Simulation summary

| crystal | symmetry | case | functional | density of electronic states g(E) within roughly 0.4 eV on either side of the Fermi level [states/eV per atom] |
|---|---|---|---|---|
| Sn2Ge13Si | Cm | - | DFT (r2SCAN) | 0.041 |
| PdLa₃ | Cmcm | neutral point defect Laᵢ, supercell size: 24 atoms | HISS | 0.937 |